First-principles data

| compound | space group | system | functional | remark | result |
|---|---|---|---|---|---|
| single interstitial Ru atom in a-Y₂O₃ | - | charge +2, mean over cells' lowest sites | r²SCAN | this method missed its lab check; a learned potential made the glass | shortest Ru–X distance (X = any atom) 1.92 angstrom |
| the reaction H2* → 2 H* on Mo(321) precovered with 2.4 acac per nm² | - | 1.67 nm² cell, acac: acetylacetonate | rev-vdW-DF2 | this method missed its lab check on clean surfaces' barriers; the clean surface's cell may differ in width | change in transition-state energy from the clean surface, with both energies relative to the gas 0.08 eV |
| non-crystalline In-Ga oxide of metal composition In:Ga = 1:5 | - | O atom (bonded to 3 Ga; 3.25 Å from the defect) at an O vacancy (charge 0; the missing O was bonded to 1 In and 2 Ga; nearest metals Ga at 1.4 Å, In at 2.0 Å, Ga at 2.7 Å, Ga at 2.9 Å and Ga at 3.3 Å) | r²SCAN | not checked against measurements; a learned potential made the glass; with the core hole its sign may differ | initial-state ΔBE(O 1s) vs. the O mean in the defect-free film 0.27 eV; initial-state O 1s core-level binding energy shift relative to the same atom in the defect-free structure 0.00 eV |
| Ge(111) surface with each topmost Ge atom bonded to one H atom | - | etch step (*Ge)3GeH + CF3(g) → (*Ge)3Ge• + CHF3(g) (CF3• taking H), 1.25 nm² cell | RPBE//r²SCAN+rVV10 | not checked against measurements | energy of adsorption before reaction (negative = favourable) 0.08 eV; E(separated products) − E(separated reactants) -1.58 eV; energy of the adsorbed products relative to the separated reactants -1.50 eV; desorption energy of the gas-phase product -0.07 eV |
| O-precovered Ru(0001) (0.25 ML, hcp sites, 2×2) | - | F atom (bonded to C) of intact adsorbed CH2F2, coverage 0.99 per nm² | r²SCAN ΔSCF on r²SCAN+rVV10 geometries | not checked against measurements | F 1s BE shift (after adding the work function of the surface without adsorbates, reference: F attached to C in CH₂F₂ vapor) -0.93 eV; F 1s BE shift, initial-state part (adsorbate-free surface WF added, reference: F bonded to C in gas-phase CH₂F₂) 0.87 eV; electronic relaxation part of the work-function-corrected fluorine 1s XPS shift vs. F attached to C in CH₂F₂ vapour (Φ of the adsorbate-free surface added) -1.80 eV |
| otherwise clean GaAs(110) | - | reaction H* + H* → H2(g) (recombinative desorption) at two bonded surface atoms (In-H and As-H), 1.35 nm² cell | HSE06-D3(BJ)//r²SCAN+rVV10 | not checked against measurements | net reaction energy to the desorbed, separated products 0.04 eV; ΔEr to the adsorbed product state, prior to desorption -0.08 eV; product desorption energy 0.12 eV |
| As dangling bond (backed by two Ga) with added SH near the interface of Al2O3 on As-terminated GaAs(001) | - | 0.7 Å into the GaAs from interface 1, the upper As-terminated (001) face of GaAs against Al2O3 | HISS | one site in one model; the site was built around H, so may be tight; a lower structure may be missing; the passivant doesn't stay bonded at the defect; the defect moves or rebonds away from this site; not checked against measurements | BE relative to a free SH radical (positive = bound), charge state 0 initial and final 2.57 eV; ΔEb (positive if bound) relative to a free SH radical for EF = E_VBM(GaAs) 1.37 eV; ΔEb (positive if bound) vs. free •SH, EF = (E_VBM + E_CBM)/2 of GaAs 2.18 eV; SH removal energy to a free SH radical with EF at the GaAs conduction-band minimum 1.81 eV |
| the reaction Si3H8* → SiH3SiHSiH3* + H* on Si-terminated C54-TiSi2(111) precovered with 3.7 N(CH3)2 per nm² | - | 1.36 nm² cell | optB88-vdW//rev-vdW-DF2 | the same calculation in rev-vdW-DF2 missed its lab check on clean surfaces' barriers; the layer rearranges into a higher form than its reference, and a lower one may exist; it binds differently on the clean surface; the clean surface's value is doubtful | change in transition-state energy from the clean surface, with both energies relative to the gas 0.78 eV |
| heavily Be-doped GaAlAs₂ (P-4m2) with 3.12% substitution on the Al sublattice (3.4×10²⁰ cm⁻³) | - | ordered alloy, periodic array of neutral dopants, at the undoped r2SCAN lattice, no spin-orbit coupling | LAK on r²SCAN geometries | not checked against measurements | Fermi level penetration into the valence band (rigid bands of the pure host, same hole density) 0.120 eV; density of states at the Fermi energy for a rigid-band model of the pristine host with equal hole density 4.6e+21 per eV per cm³ |
| CHCCH(O)CHCCH_ads on rhodium (100) | - | - | optB88-vdW//rev-vdW-DF2 | the same calculation in rev-vdW-DF2 missed its lab check | formation energy referenced to gas-phase CH₄, H₂O and H₂ 5.88 eV |
| transition state of the gas-phase ligand exchange Ti(N(CH3)2)3Cp + AlH3 → TiH(N(CH3)2)3 + AlH2Cp | - | singlet path, step 1 of 2 | ωB97X-D3(BJ) | - | Al–C distance (bond formed in the reaction) 2.27 angstrom; Mayer bond order for the aluminum–carbon bond established in the course of the reaction 0.42 |
| TaN (tantalum nitride) | P6̄m2 | decohesion at a (101̄0) layer of silicon atoms substituting for nitrogen, WC-type structure, 2.95 Si per nm² or 1 per 4 primitive cells of the plane, neutral cell, cut between atomic planes 1.70 Å apart, with N outermost on one side and Ta on the other | r²SCAN | not checked against measurements; r2SCAN probably overstates the clean faces' magnetism; the guest affects this cut only indirectly | change in rigid work of separation per Si atom relative to the pure crystal -1.56 eV; ideal cleavage strength (rigid separation) 54.2 GPa; change in peak cohesive stress (σ_max − σ_max,pure)/σ_max,pure -13.8 % |
| near-interface O vacancy complexed with 2 H atoms at Al₂SiO₅/GaN(0001) | - | 0.8 Å into the amorphous Al2SiO5 from interface 1, the Ga face, (0001), of GaN against Al2SiO5 | HISS | one site in one model; a metastable level in HSE06; the passivant doesn't stay bonded at the defect; its depth differs with its charge; the same calculation in HSE06 missed its lab check | (+4/+3) charge transition level above the VBM of GaN 2.66 eV; (+3/+2) charge transition level above the VBM of GaN 0.73 eV |
| low-cristobalite SiO₂(101) (single-silanol coverage: 4.9 nm⁻²) | - | band of the bend of OH bonded to Si (mixed with the Si-O stretch of OH bonded to Si; motion of the slab's own bonds; one mode per cell) at the reacting site before the step O-MoCl3(OH)* + H2O → O-MoCl2(OH)2* + HCl (earlier: MoCl5 binds at O-H and loses Cl as HCl, then H2O replaces the grafted group's Cl with OH, releasing HCl), 1.6 nm² cell | r²SCAN+rVV10 | such values missed their lab check in r2SCAN+rVV10 | harmonic vibrational frequency 986 cm⁻¹ |
| corundum (alumina) | - | defect pair of Al-site Y and the O vacancy, net spin 1 μB at charge +1 and 0 μB at charge 0 | r²SCAN | such barriers missed their lab check, and real ones can be far lower | classical thermal barrier for electron capture from the 1D configuration-coordinate model, starting charge state +1 0.97 eV; Marcus barrier for conduction-band electron capture by the +1 charge state 0.82 eV; classical barrier for hole capture at charge state 0 (configuration-coordinate diagram) 0.89 eV; Marcus hole-capture barrier, q = 0 0.86 eV |
| reactant complex of the gas-phase ligand exchange Mo((CH3)3CN)2Cl2 + AlH3 → MoH((CH3)3CN)2Cl + AlH2Cl | - | singlet | ωB97M-V//ωB97X-D3(BJ) | not checked against measurements | 298 K enthalpy referenced to the isolated reactants -119.0 kJ/mol |
| anatase (titanium dioxide) | - | defect pair of O-site N and O-site N, charge +1, spin 1/2, about Cs symmetry, nucleus: N with 1 N at 1.31 Å and 3 Ti at 2.05 to 2.23 Å, part of the defect and with the most spin | HSE | this charge is never the stable one | a_iso(¹⁴N) 11.0 MHz; dipolar hyperfine coupling T of ¹⁴N (A∥ = A_iso + 2T) 18.8 MHz; CQ(¹⁴N) -2.14 MHz; EFG asymmetry parameter η 0.04; atomic spin population (Voronoi partitioning) 0.381 electrons; s-orbital spin population in the atom's PAW sphere 0.008 electrons |
| MoP (molybdenum phosphide) | P6̄m2 | P-site Os | optB86b-vdW on r²SCAN geometries | not checked against measurements | defect formation energy of dissolved Os, chemical potentials fixed by bulk Os and bulk P 4.96 eV |
| O vacancy decorated with 2 H atoms near the amorphous Hf₀.₅Zr₀.₅O₂/amorphous SiO₂ interface | - | 1.2 Å into the amorphous Hf0.5Zr0.5O2 from interface 1 | HSE | one site in one model; a nearby site is lower; a lower state of another sort isn't counted; a lower structure may be missing; the passivant doesn't stay bonded at the defect; its depth differs with its charge; not checked against measurements | energy released on binding 2 free H atoms, for EF = E_VBM of amorphous Hf₀.₅Zr₀.₅O₂ 10.06 eV |
| non-crystalline In-Ga oxide of metal composition In:Ga = 3:1 | - | In atom (bonded to 6 O; 2.00 Å from the defect) at an O vacancy (charge +2; the missing O was bonded to 3 In and 1 Ga; nearest metals In at 2.0 Å, In at 2.0 Å, Ga at 2.2 Å, In at 2.6 Å and Ga at 3.7 Å) | LAK on r²SCAN geometries | such values missed their lab check, which had only other elements; a learned potential made the glass | ¹¹⁵In quadrupolar coupling constant C_Q -183 MHz |
| single interstitial Zn atom in a-Ta₃N₅ | - | charge +2, mean over cells | DD-PBE0 on r²SCAN geometries | not checked against measurements; a learned potential made the glass; a lower path may be missing | diffusion barrier for 10 Å of travel starting at the global-minimum site 2.84 eV |
| electrode reaction [TiCl₄(H₂O)₂](aq) + e⁻ → [TiCl₄(H₂O)₂]⁻(aq) | - | - | r²SCAN-D4/SMD//B3LYP-D4 with 12 explicit outer waters | the method's mean absolute error on like measurements is 0.30 V | standard potential E° vs. SHE -0.10 V |
| non-polar orthorhombic Hf₀.₅Zr₀.₅O₂ (space group Pbcn) co-doped with 6.25 cat.% Y and 6.25 cat.% Ta | - | clamped to the polar phase's (001) plane at -2% biaxial strain, in its own lowest orientation, one quasi-random Hf14Zr14Y2Ta2O64 cell | r²SCAN+rVV10 | not checked against measurements | computed energy band gap (counting any defect levels) 4.71 eV |
| I_ad on free-standing ML 2H-MoSe₂ | - | - | HSE | a charge is only barely stable; such values missed their lab check | charge-state transition level (1+/0) referenced to the VBM 0.02 eV; charge-state transition level (1+/0) under the CBM 1.95 eV; ε(+1/0) vs. vacuum -5.70 eV |
| C_O with added H near the a-HfO₂/a-In₂O₃ interface | - | 6.4 Å into the amorphous In2O3 from interface 1 | HSE | one site in one model; includes a wider rearrangement of the stack; an unsure charge correction; its depth differs with its charge; not checked against measurements | passivation reaction energy referenced to H₂ molecules, with the Fermi level at mid-gap of amorphous In₂O₃ (negative = exothermic) -2.31 eV |
| SiO2 on Si(001) (model 3) | - | Si dangling bond (backed by three Si, a centre of the Pb family) near the interface, 0.9 Å into the Si from interface 1, total charge 0, reaction: Si-H + NH3 → Si-NH2 + H2 | r²SCAN | one path at one site in one model; not checked against measurements | activation barrier in the forward direction 1.34 eV; Ea,rev 1.15 eV; reaction energy, ΔE 0.19 eV |
| rutile GeO2 | P42/mnm | As on Ge's site next to Si on Ge's site, charge -1, C2v symmetry | r²SCAN | - | average Si–O bond length over 4 bonds to the defect Si 1.761 angstrom; total spin moment m_spin 0 Bohr magnetons |
| gas-phase reaction Mn(CF3)(CO)5 → Mn(CO)5 + CF3 | - | - | a collision-limit estimate on r²SCAN-D4//PBE0-D3(BJ) | not checked against measurements | common logarithm of an upper bound on the high-pressure-limit rate constant in s⁻¹ at 200 °C -4.1; common logarithm of an upper bound on the high-pressure-limit rate constant in s⁻¹ at 300 °C 0.0; common logarithm of an upper bound on the high-pressure-limit rate constant in s⁻¹ at 400 °C 2.9 |
| first transition state in the aqueous cleavage of the Si-O bond of Si(OH)3-OSi(CH3)3 (a cluster model of a silylated oxide or low-k film) by F⁻ | - | 3 further explicit waters, etchant at 1 mol/L, associative path; at this point: Si-F forms | ωB97M-V/SMD//B3LYP-D4 | - | Wiberg bond index of the Si–O bond to the leaving group 0.64; IAO charge on the central Si atom 1.89 e; IAO partial charge of the leaving oxygen atom -1.00 e; Wiberg bond order (WBO) of the forming silicon–fluorine bond 0.23 |
| amorphous indium gallium tin oxide (In:Ga:Sn = 4:1:1 in atomic ratio) with interstitial hydrogen | - | 155-atom sample no. 2 | HSE06 + transition-state theory with r²SCAN prefactors | a learned potential made the glass; the activation energy is too high, to judge by measurements on In-Ga-Zn oxides | log10 of the defect diffusion coefficient in cm²/s for charge state +1 at 100 °C -17.2; log10 of the defect diffusion coefficient in cm²/s for charge state +1 at 200 °C -14.0; log10 of the defect diffusion coefficient in cm²/s for charge state +1 at 300 °C -11.9; log10 of the defect diffusion coefficient in cm²/s for charge state +1 at 400 °C -10.5 |
| Au (gold) | Fm3̄m | Si solute atom at an Au lattice site, coherent TB on (111), | r²SCAN (VASP) | this method missed its lab check | Δγ per 1% of sites (dilute random solution estimate) -1.4 mJ/m² |
| MgZn3Se4 | P-43m | P on Mg's site, an ordered alloy | DD-RSH-CAM | - | luminescence band width at 300 K for capture of a hole by the defect with charge 0 0.56 eV |